Compound & Symmetry & Case & Theory & Result \\
\hline
β-magnesium molybdate & C2/m & (001) surface plane, outermost layer 2 O, subsurface Mg (out of MgO) and 2 O, from the bulk band edges & HSE06 hybrid DFT & VBM depth below vacuum 8.7 eV \\
B2 Ir5 Sc2 Si1 & P4/mbm & (100) surface plane, outermost layer B, subsurface Ir & r2SCAN meta-GGA & work function Φ 5.2 eV \\
FeSi-type AuBe & - & (110) surface plane, outermost layer AuBe, subsurface Au and, on the other side, outermost layer Be, subsurface Be & r2SCAN meta-GGA & avg. surface energy γ$_s$ 1.33 J m⁻²; directionally averaged mean tensile surface stress f 0.9 N/m \\
La1 P1 S4 & I4$_1$/acd & substitutional Zr on the La site, Wyck. 8a, frac. coords. 0 0.25 0.38 & HSE06 hybrid DFT & (+1/0) CTL above the VBM 2.40 eV; (+1/0) CTL below the CBM 1.13 eV; (0/-1) CTL above the VBM 2.85 eV; (0/-1) CTL below the CBM 0.68 eV; (-1/-3) CTL above the VBM 3.27 eV; (-1/-3) CTL below the CBM 0.26 eV \\